DFT results

GGA-PBEsol run on AlB5N6 (space group R3, no. 146), neutral boron vacancy (VB) (site 1 of 3), 48 atoms per supercell finished: average nearest-neighbor outward relaxation at the defect site = 0.138 angstrom, maximum host-atom displacement = 0.369 angstrom